Relaxed structures from a DFT study of Fe on B's site at the As core of the 30° Shockley partial in BAs (F-43m)

They can include metastable forms and reference structures, such as a clean host or a free molecule. Learned potentials proposed many of the starting structures, and made any amorphous part.

The defect in the dipole's cell (As288B287Fe, charge -3, net moment 2 μB), relaxed in r2SCAN:
576
Lattice="18.0959 -16.6167 0.8433 17.1672 16.6167 -0.6945 0 0 13.5337" pbc="T T T"
As 10.554 7.947 -0.263
B 10.556 5.849 -0.225
As 22.32 7.94 -0.154
B 12.528 8.636 -0.169
B 24.26 8.643 -0.22
B 14.58 3.106 -0.06
B 20.443 3.111 -0.051
As 14.529 5.177 -0.116
As 20.398 5.179 -0.098
B 16.482 5.864 -0.096
B 22.337 5.878 -0.144
As 16.462 7.933 -0.109
B 18.414 8.616 -0.107
As 12.544 10.72 -0.149
As 18.416 10.681 -0.084
B 14.52 11.398 -0.088
B 20.361 11.359 -0.107
As 20.383 13.415 -0.06
As 18.509 2.414 -0.024
As 14.568 13.472 -0.02
B 16.541 14.163 0.004
As 10.922 -0.373 0.119
B 12.816 0.331 0.06
B 18.595 0.342 0.064
B 10.939 -2.461 0.238
B 22.656 -2.407 0.226
As 24.712 -5.858 0.386
B 9.056 -5.291 0.387
As 9.044 -3.265 0.373
As 26.685 -3.017 0.422
As 7.093 -5.929 0.487
B 26.682 -5.129 0.474
B 5.147 -2.562 0.534
As 5.205 -0.527 0.638
B 28.705 -2.373 0.773
B 3.346 0.294 0.797
As 34.765 -0.36 0.97
B 32.852 0.35 1.018
As 3.579 2.379 1.031
As 28.85 -0.293 1.154
B 5.603 3.007 1.172
As 5.622 5.13 1.201
B 29.115 3.186 1.294
As 29.142 5.235 1.32
B 7.602 5.847 1.343
B 25.253 5.916 1.438
As 25.241 7.965 1.443
B 9.572 8.665 1.395
As 9.655 2.367 1.525
As 27.181 2.524 1.483
As 11.573 5.179 1.501
As 23.322 5.197 1.535
As 13.52 7.95 1.539
As 21.434 2.422 1.641
B 11.61 3.099 1.567
B 23.359 3.131 1.578
As 17.47 5.175 1.606
B 13.534 5.872 1.556
B 19.417 5.866 1.594
As 19.396 7.933 1.581
B 15.483 8.631 1.579
B 21.344 8.626 1.55
As 15.494 10.706 1.605
As 21.344 10.689 1.567
B 17.454 11.389 1.62
As 8.077 -0.471 1.696
As 25.395 -0.293 1.749
B 21.531 0.351 1.726
As 15.577 2.412 1.659
B 17.52 3.105 1.656
As 17.498 13.464 1.682
B 19.455 14.149 1.67
As 13.754 -0.357 1.794
As 19.601 -0.349 1.759
B 9.929 0.303 1.766
B 15.684 0.34 1.766
As 15.797 -14.176 1.857
B 17.758 -13.483 1.853
As 17.807 -11.41 1.915
B 19.773 -10.724 1.939
B 15.871 -7.946 1.949
As 15.854 -5.878 1.934
B 17.802 -5.187 1.926
As 11.909 -3.134 1.936
As 17.755 -3.115 1.873
B 13.839 -2.43 1.88
B 19.699 -2.421 1.872
B 13.918 -10.698 1.959
As 13.924 -8.635 1.975
As 19.788 -8.647 1.96
B 21.752 -7.956 2.006
As 21.742 -5.877 1.982
B 11.947 -5.204 1.982
B 23.703 -5.173 2.042
As 23.667 -3.094 1.967
B 8.067 -2.51 2.036
B 25.619 -2.356 2.022
As 25.701 -8.668 2.149
B 10.026 -7.974 2.071
As 10.015 -5.923 2.072
As 27.678 -5.853 2.209
B 6.121 -5.23 2.202
As 6.122 -3.169 2.227
B 27.164 0.571 2.17
Fe 6.235 0.538 2.293
B 29.664 -5.189 2.375
As 29.704 -3.11 2.448
B 31.707 -2.439 2.524
As 2.389 -0.373 2.5
B 0.469 0.337 2.545
As 31.9 -0.354 2.695
B 30.024 0.35 2.774
As 30.083 2.454 2.926
As 6.714 2.53 3.008
B 28.171 5.926 3.032
B 26.208 3.289 3.134
As 8.639 5.2 3.081
As 26.209 5.293 3.126
As 10.575 7.981 3.123
B 8.675 3.14 3.154
B 10.589 5.904 3.16
B 22.344 5.878 3.238
As 22.323 7.941 3.228
B 24.268 8.636 3.163
B 12.54 8.658 3.217
As 12.55 10.736 3.239
As 12.622 2.406 3.306
As 24.325 2.46 3.273
B 14.574 3.104 3.327
B 20.45 3.109 3.331
As 14.526 5.178 3.269
As 20.403 5.179 3.284
B 16.482 5.866 3.288
As 16.464 7.938 3.275
B 18.418 8.625 3.277
As 18.427 10.696 3.3
B 14.522 11.407 3.3
B 20.377 11.386 3.278
As 20.412 13.457 3.336
B 18.615 0.342 3.444
B 24.359 0.37 3.387
As 18.515 2.414 3.358
As 14.565 13.48 3.371
B 16.537 14.168 3.394
As 18.716 -14.189 3.532
As 10.81 -0.382 3.521
As 16.683 -0.351 3.464
As 22.476 -0.336 3.456
B 12.745 0.333 3.473
B 14.852 -13.466 3.575
B 20.699 -13.502 3.564
As 14.886 -11.397 3.63
As 20.749 -11.423 3.63
B 16.838 -10.711 3.615
As 16.849 -8.639 3.636
B 18.804 -7.951 3.644
As 18.789 -5.879 3.628
B 14.873 -5.189 3.624
As 14.829 -3.119 3.575
As 20.696 -3.115 3.59
B 10.922 -2.449 3.628
B 16.766 -2.424 3.552
B 22.642 -2.407 3.612
B 22.727 -10.737 3.706
As 11.006 -8.646 3.738
As 22.742 -8.65 3.713
B 12.948 -7.947 3.677
As 12.932 -5.885 3.664
B 20.744 -5.188 3.652
As 8.998 -3.146 3.748
B 24.714 -7.952 3.807
As 24.715 -5.856 3.767
B 9.027 -5.219 3.774
As 26.701 -3.03 3.799
As 7.089 -5.921 3.867
B 26.69 -5.135 3.854
B 5.179 -2.45 3.984
B 27.226 0.566 3.994
B 28.733 -2.389 4.134
As 5.259 -0.355 4.118
B 3.357 0.335 4.231
As 34.747 -0.355 4.382
As 28.983 -0.316 4.413
B 32.826 0.35 4.43
As 3.584 2.429 4.406
B 5.581 3.203 4.548
B 29.135 3.194 4.643
As 5.602 5.239 4.598
As 27.214 2.515 4.712
As 29.149 5.239 4.692
B 7.602 5.88 4.723
B 25.252 5.919 4.849
As 25.241 7.967 4.844
B 9.575 8.677 4.782
As 9.654 2.383 4.907
As 11.572 5.178 4.886
As 23.32 5.198 4.926
B 13.534 5.87 4.944
As 13.521 7.948 4.923
B 21.343 8.623 4.933
As 25.522 -0.278 5.009
As 15.579 2.412 5.039
As 21.43 2.422 5.033
B 11.616 3.092 4.966
B 17.522 3.105 5.037
B 23.353 3.132 4.969
As 17.471 5.175 4.988
B 19.417 5.866 4.975
As 19.397 7.933 4.964
B 15.484 8.631 4.963
As 15.497 10.705 4.987
As 21.341 10.685 4.951
B 17.458 11.392 5.003
B 15.689 0.34 5.137
B 21.513 0.35 5.135
As 17.499 13.466 5.065
B 19.452 14.164 5.053
As 15.79 -14.175 5.247
B 17.753 -13.48 5.239
As 13.764 -0.358 5.159
As 19.591 -0.35 5.161
B 9.789 0.313 5.207
As 17.805 -11.407 5.298
B 13.923 -10.695 5.337
B 19.77 -10.718 5.32
As 19.788 -8.642 5.342
B 15.873 -7.945 5.331
As 15.855 -5.878 5.318
B 17.802 -5.188 5.31
As 11.914 -3.138 5.31
As 17.754 -3.117 5.258
As 23.681 -3.081 5.345
B 13.843 -2.431 5.258
B 19.696 -2.422 5.259
As 13.926 -8.634 5.357
B 10.026 -7.973 5.442
B 21.753 -7.95 5.389
As 10.015 -5.922 5.433
As 21.745 -5.87 5.364
B 11.95 -5.206 5.36
B 23.71 -5.166 5.423
B 25.645 -2.342 5.385
As 25.705 -8.647 5.537
B 8.037 -2.541 5.513
As 27.677 -5.844 5.599
B 6.115 -5.248 5.589
As 6.108 -3.192 5.626
B 29.659 -5.18 5.766
As 29.692 -3.097 5.845
As 8.01 -0.529 5.842
B 31.688 -2.43 5.916
As 2.371 -0.357 5.884
B 0.467 0.349 5.936
B 6.185 0.338 5.858
As 31.801 -0.339 6.11
B 29.853 0.385 6.196
As 6.53 2.401 6.21
As 30.032 2.466 6.316
B 28.178 5.911 6.411
B 8.578 3.038 6.502
B 26.269 3.117 6.505
As 8.582 5.145 6.459
As 26.245 5.2 6.501
B 10.56 5.859 6.543
As 10.557 7.955 6.506
B 24.261 8.641 6.545
As 24.347 2.442 6.648
B 22.338 5.877 6.622
As 22.32 7.939 6.611
B 12.53 8.64 6.599
As 12.545 10.723 6.619
B 24.509 0.382 6.735
As 12.639 2.404 6.689
As 18.509 2.413 6.742
B 14.585 3.106 6.712
B 20.443 3.11 6.715
As 14.531 5.179 6.653
As 20.399 5.179 6.668
B 16.485 5.867 6.673
As 16.466 7.939 6.659
B 18.421 8.626 6.662
As 18.426 10.697 6.684
B 14.52 11.4 6.679
B 20.378 11.385 6.662
As 14.566 13.475 6.748
As 20.401 13.458 6.718
As 16.667 -0.354 6.849
As 22.557 -0.337 6.817
B 12.795 0.332 6.836
B 18.595 0.34 6.83
B 16.538 14.167 6.772
As 18.717 -14.177 6.914
B 20.698 -13.476 6.94
B 16.761 -2.426 6.936
As 10.889 -0.384 6.891
B 14.828 -13.471 6.962
As 14.877 -11.4 7.014
As 20.746 -11.401 7.017
B 16.833 -10.712 6.999
As 16.848 -8.64 7.02
B 18.804 -7.951 7.029
As 12.929 -5.889 7.047
As 18.791 -5.877 7.012
B 14.87 -5.191 7.008
B 20.747 -5.184 7.036
As 14.824 -3.122 6.958
As 20.703 -3.11 6.972
B 10.938 -2.468 7.007
B 22.656 -2.407 6.992
B 22.715 -10.69 7.104
As 11.002 -8.65 7.118
As 22.735 -8.622 7.112
B 12.947 -7.953 7.059
As 9.044 -3.264 7.136
B 24.712 -7.941 7.195
As 7.092 -5.931 7.25
As 24.713 -5.848 7.155
B 9.053 -5.291 7.152
B 26.684 -5.124 7.243
As 26.686 -3.014 7.19
B 5.175 -2.469 7.363
B 28.705 -2.371 7.54
As 5.226 -0.366 7.519
B 3.332 0.346 7.602
As 34.75 -0.354 7.747
B 32.841 0.353 7.792
As 3.55 2.431 7.791
As 28.848 -0.292 7.92
B 5.56 3.109 7.892
As 5.6 5.191 7.954
B 29.114 3.186 8.06
As 29.142 5.235 8.086
B 7.588 5.856 8.105
As 27.18 2.524 8.25
B 25.255 5.911 8.201
As 25.244 7.956 8.204
B 9.569 8.664 8.164
As 9.649 2.362 8.272
B 11.611 3.089 8.335
B 23.359 3.128 8.344
As 11.567 5.168 8.267
As 23.323 5.194 8.3
B 13.531 5.866 8.325
As 13.517 7.945 8.306
As 19.397 7.932 8.348
B 15.481 8.63 8.347
B 21.344 8.62 8.316
As 21.343 10.683 8.333
As 15.579 2.41 8.425
As 21.434 2.421 8.407
B 17.522 3.103 8.423
As 17.471 5.174 8.373
B 19.418 5.865 8.36
As 15.492 10.705 8.371
B 17.455 11.392 8.387
As 17.493 13.466 8.45
B 19.45 14.159 8.439
As 8.075 -0.566 8.518
As 19.602 -0.35 8.524
As 25.394 -0.292 8.516
B 15.682 0.338 8.529
B 21.532 0.349 8.492
As 15.792 -14.172 8.625
B 17.753 -13.475 8.62
As 17.755 -3.117 8.64
B 13.842 -2.435 8.645
B 19.699 -2.422 8.639
As 13.752 -0.361 8.556
B 9.897 0.304 8.56
As 17.803 -11.403 8.683
B 13.919 -10.698 8.725
B 19.768 -10.714 8.708
As 13.924 -8.636 8.741
As 19.785 -8.639 8.73
B 15.872 -7.947 8.715
As 15.855 -5.879 8.701
B 11.951 -5.212 8.746
B 17.803 -5.189 8.694
As 11.914 -3.144 8.701
As 23.667 -3.091 8.736
B 10.029 -7.982 8.831
B 21.747 -7.94 8.783
As 10.02 -5.934 8.833
As 21.739 -5.867 8.756
B 23.702 -5.169 8.812
B 8.069 -2.57 8.829
B 25.618 -2.354 8.79
As 25.698 -8.66 8.919
B 27.163 0.572 8.937
As 27.677 -5.853 8.978
B 6.121 -5.257 8.966
As 6.128 -3.205 8.999
B 29.662 -5.191 9.143
As 29.701 -3.111 9.216
B 6.329 0.304 9.184
B 31.702 -2.439 9.291
As 2.372 -0.363 9.273
B 0.453 0.345 9.32
As 31.888 -0.353 9.463
B 30.017 0.351 9.543
As 6.556 2.37 9.57
As 30.08 2.455 9.694
As 8.582 5.13 9.839
B 28.171 5.924 9.798
B 8.583 3.019 9.876
B 26.207 3.289 9.902
As 26.209 5.292 9.893
B 10.557 5.85 9.925
As 10.554 7.949 9.889
B 24.271 8.618 9.923
As 24.325 2.46 10.041
As 14.525 5.174 10.036
B 22.344 5.872 10.004
As 16.463 7.936 10.041
As 22.324 7.933 9.993
B 12.526 8.638 9.984
B 18.419 8.623 10.044
As 12.54 10.723 10.005
B 20.38 11.38 10.043
As 12.623 2.397 10.072
As 18.517 2.412 10.125
B 14.575 3.1 10.093
B 20.451 3.107 10.097
As 20.404 5.176 10.05
B 16.481 5.864 10.055
As 18.426 10.694 10.066
B 14.515 11.399 10.066
As 14.558 13.474 10.137
As 20.412 13.451 10.096
As 16.686 -0.354 10.227
As 22.475 -0.336 10.223
B 12.753 0.325 10.232
B 18.617 0.341 10.208
B 24.358 0.371 10.154
B 16.529 14.164 10.159
As 18.705 -14.181 10.301
B 14.849 -13.464 10.344
B 20.685 -13.487 10.335
As 14.83 -3.123 10.341
B 16.766 -2.426 10.318
As 10.823 -0.39 10.292
As 14.884 -11.396 10.398
As 20.741 -11.413 10.402
B 16.837 -10.709 10.385
As 16.848 -8.638 10.406
B 12.949 -7.95 10.443
B 18.803 -7.95 10.416
As 12.934 -5.889 10.431
As 18.788 -5.878 10.399
B 14.874 -5.191 10.391
B 20.741 -5.184 10.425
As 20.695 -3.113 10.36
B 10.928 -2.463 10.391
B 22.641 -2.405 10.381
B 22.72 -10.733 10.479
As 11.007 -8.649 10.504
As 22.738 -8.646 10.488
As 24.714 -5.857 10.537
B 9.04 -5.254 10.535
As 9.017 -3.195 10.527
B 24.711 -7.954 10.578
As 7.097 -5.948 10.629
B 26.688 -5.136 10.623
As 26.699 -3.031 10.567
B 5.201 -2.491 10.732
As 5.331 -0.405 10.844
B 27.223 0.567 10.762
B 28.731 -2.39 10.902
B 3.401 0.322 10.953
As 34.731 -0.357 11.146
As 28.979 -0.317 11.182
B 32.814 0.35 11.195
As 3.566 2.409 11.169
B 5.573 3.074 11.271
As 5.609 5.162 11.335
B 29.133 3.195 11.411
As 27.212 2.516 11.481
As 29.147 5.24 11.461
B 7.59 5.842 11.488
B 9.567 8.66 11.548
B 25.252 5.917 11.617
As 25.242 7.964 11.613
As 9.63 2.341 11.665
B 11.599 3.077 11.72
B 23.353 3.132 11.736
As 11.561 5.16 11.651
As 23.32 5.198 11.694
B 13.527 5.861 11.708
B 19.417 5.863 11.741
As 13.515 7.94 11.688
As 19.395 7.928 11.73
B 15.48 8.625 11.729
B 21.341 8.614 11.697
As 21.339 10.671 11.716
As 25.52 -0.278 11.776
As 15.581 2.411 11.805
As 21.43 2.423 11.8
B 17.522 3.104 11.803
As 17.471 5.173 11.754
As 15.492 10.699 11.752
B 17.454 11.385 11.768
As 17.494 13.458 11.826
B 19.448 14.148 11.812
As 13.777 -0.361 11.922
As 19.59 -0.349 11.928
B 15.698 0.338 11.898
B 21.513 0.35 11.902
As 15.786 -14.175 12.015
B 17.75 -13.479 12.011
As 17.753 -3.116 12.027
B 13.845 -2.434 12.024
B 19.695 -2.421 12.027
B 9.821 0.285 11.971
As 17.803 -11.407 12.069
B 13.922 -10.694 12.106
B 19.771 -10.722 12.096
As 13.925 -8.634 12.126
As 19.787 -8.645 12.114
B 15.872 -7.945 12.101
As 15.854 -5.878 12.087
As 21.745 -5.873 12.136
B 11.951 -5.209 12.127
B 17.801 -5.187 12.079
As 11.917 -3.141 12.08
As 23.68 -3.082 12.113
B 10.029 -7.981 12.21
B 21.754 -7.956 12.164
As 10.02 -5.934 12.205
B 23.709 -5.167 12.192
B 25.643 -2.343 12.152
As 25.698 -8.671 12.302
B 6.121 -5.283 12.339
B 8.053 -2.586 12.263
As 27.673 -5.854 12.364
As 6.123 -3.248 12.374
B 29.655 -5.187 12.532
As 29.689 -3.101 12.611
As 8.069 -0.589 12.594
As 2.382 -0.375 12.625
B 6.242 0.26 12.559
B 31.685 -2.434 12.683
B 0.474 0.34 12.674
As 31.799 -0.342 12.876
B 29.851 0.384 12.964
As 6.543 2.322 12.979
As 30.032 2.466 13.084
As 8.58 5.12 13.226
B 28.177 5.912 13.181
B 8.576 3.005 13.273
B 26.268 3.119 13.274
As 26.243 5.202 13.271
As 24.347 2.443 13.416
B 24.509 0.383 13.503
As 12.633 2.403 13.453
As 16.667 -0.352 13.617
As 22.556 -0.337 13.584
As 18.72 -14.188 13.68
B 14.828 -13.472 13.731
B 20.704 -13.505 13.722
As 14.823 -3.12 13.727
As 20.703 -3.11 13.739
B 16.76 -2.424 13.703
As 14.877 -11.4 13.782
As 20.751 -11.428 13.786
B 16.833 -10.713 13.768
As 16.847 -8.641 13.789
B 12.945 -7.951 13.828
B 18.804 -7.952 13.798
As 12.927 -5.887 13.816
As 18.791 -5.878 13.78
B 14.869 -5.19 13.776
B 20.747 -5.185 13.804
B 22.732 -10.755 13.867
As 22.744 -8.661 13.872
As 11.001 -8.649 13.89
B 24.713 -7.957 13.96
